Within HSE06 hybrid DFT, a (110)-oriented film of CoRh (~9 Å thick ({100} of the parent cubic lattice), outermost Co replaced by Al) is found to have a DOS near EF (about ±0.2 eV) of 0.406 states/eV per atom, a spin polarization ratio near the Fermi energy of -38.20 % and a maximum site-projected spin moment of 2.361 Bohr magnetons.

The (100) face of GaIr2Ti8 (space group C2/m) (d_slab = 11.3 Å) was studied in GGA-PBEsol, where its DOS near EF (about ±0.2 eV) equals 1.276 states/eV per atom.

Within HSE06 hybrid DFT, the (010) face of In5P2Sb3 (space group Immm) (d_slab = 11.5 Å) is found to have a DOS near EF (about ±0.2 eV) of 0.281 states/eV per atom.

Within DFT-LDA, a (11-20)-oriented film of Cu4ScP2 (thickness ≈ 8 Å, indices referred to the ordered cell, Co substituted for the outermost Cu) is found to have a DOS near EF (about ±0.2 eV) of 0.922 states/eV per atom, a spin polarization ratio near the Fermi energy of -40.69 % and a maximum site-projected spin moment of 1.058 Bohr magnetons.

Within r2SCAN meta-GGA, a (110)-oriented film of CuAuLa2 (thickness ≈ 8 Å, indices referred to the ordered cell, Hg substituted for the outermost Au) is found to have a DOS near EF (about ±0.2 eV) of 0.793 states/eV per atom.

Within WC, the (001) face of Nb2TaSi6 (space group C222) (d_slab = 19.7 Å) is found to have a DOS near EF (about ±0.2 eV) of 0.536 states/eV per atom.

Within r2SCAN meta-GGA, a (100)-oriented film of SrB2C2 (approximately 8 Å in thickness, {110}-oriented in the parent tetragonal frame, phosphorus in place of the outermost boron) is found to have a DOS near EF (about ±0.2 eV) of 0.152 states/eV per atom.

The (010) face of VTi2Si2Ge (space group Cmmm) (d_slab = 6.4 Å) was studied in optB88-vdW, where its DOS near EF (about ±0.2 eV) equals 0.716 states/eV per atom, its spin polarization ratio near the Fermi energy equals -6.07 % and its maximum site-projected spin moment equals 0.800 Bohr magnetons.

The (10-10) face of TiHfGe (space group P-62m) (d_slab = 12.1 Å) was studied in GGA-PBEsol, where its DOS near EF (about ±0.2 eV) equals 0.930 states/eV per atom.

MnSc2Mg (space group P4/mmm) was studied in LDA+SOC, where its DOS near EF (about ±0.2 eV) equals 1.042 states/eV per atom, its maximum site-projected spin moment equals 0.888 Bohr magnetons and its largest orbital moment magnitude on any atom equals 0.011 Bohr magnetons.

The (110) surface of Ru2CoNi2Al5 (space group P4mm) (6.2 Å film) was studied in r2SCAN meta-GGA, where its DOS near EF (about ±0.2 eV) equals 0.491 states/eV per atom.

Within BEEF-vdW, the (100) face of Mn2La3N5 (space group Immm) (d_slab = 3.6 Å) (remark: not the ground state) is found to have a DOS near EF (about ±0.2 eV) of 0.320 states/eV per atom, a spin polarization ratio near the Fermi energy of 41.53 % and a maximum site-projected spin moment of 3.357 Bohr magnetons.

Within WC, the (110) face of AgCaBa4 (space group P4/mmm) (d_slab = 8.7 Å) is found to have a DOS near EF (about ±0.2 eV) of 1.173 states/eV per atom.

Within r2SCAN meta-GGA, the (100) face of AlGa2Ta (space group I4/mmm) (d_slab = 3.8 Å) (remark: doubtful) is found to have a DOS near EF (about ±0.2 eV) of 0.899 states/eV per atom.

The (110) face of Ru3NbGe2 (space group P4/mmm) (d_slab = 6.3 Å) was studied in GGA-PBEsol, where its DOS near EF (about ±0.2 eV) equals 0.492 states/eV per atom.

Within GGA-PBEsol, GaCoRuV (space group P4mm) is found to have a DOS near EF (about ±0.2 eV) of 0.864 states/eV per atom, an average band velocity magnitude at EF of 1.699 10⁵ m/s, a spin polarization ratio near the Fermi energy of 30.35 %, a Hill shear modulus of 81.50 GPa, a Young's modulus (Voigt–Reuss–Hill average) of 216.9 GPa and an elastic tensor component C11 of 293.3 GPa.

A (110)-oriented film of Pt2RhTi3 (film thickness ca. 8 Å, Miller indices {110} referred to the underlying tetragonal lattice) was studied in r2SCAN meta-GGA, where its DOS near EF (about ±0.2 eV) equals 1.123 states/eV per atom.

The (010) face of Sn2ZnNiPt2La3 (space group Amm2) (d_slab = 12.9 Å) was studied in HSE06 hybrid DFT (remark: doubtful: the average over energy may be far from the value at the Fermi level itself, and can even change the other way), where its DOS near EF (about ±0.2 eV) equals 0.515 states/eV per atom.

An atomically thin sheet of tin sesquiselenide (Sn2Se3) (space group P-3m1) (1 layer thick) was studied in r2SCAN+rVV10, where its DOS near EF (about ±0.2 eV) equals 0.313 states/eV per atom.

Within DFT-LDA, the (010) face of Hf2Se3 (space group C2/c) (d_slab = 16.7 Å) is found to have a DOS near EF (about ±0.2 eV) of 0.515 states/eV per atom.

Within GGA-PBEsol, the (110) face of Zr2Hf3C2N3 (space group I4mm) (d_slab = 4.6 Å) is found to have a DOS near EF (about ±0.2 eV) of 0.401 states/eV per atom.

Within r2SCAN meta-GGA, the (001) face of Ir2Zr (space group I4_1/amd) (d_slab = 6.2 Å) is found to have a DOS near EF (about ±0.2 eV) of 1.034 states/eV per atom.

The (0001) face of Cu2Ni3Co (space group P-3m1) (d_slab = 6.1 Å) was studied in HSE12s, where its DOS near EF (about ±0.2 eV) equals 0.343 states/eV per atom, its spin polarization ratio near the Fermi energy equals 52.46 % and its maximum site-projected spin moment equals 2.100 Bohr magnetons.

The (010) face of ZnHf5 (space group Cmmm) (d_slab = 6.5 Å) was studied in HSE06 hybrid DFT, where its DOS near EF (about ±0.2 eV) equals 1.336 states/eV per atom.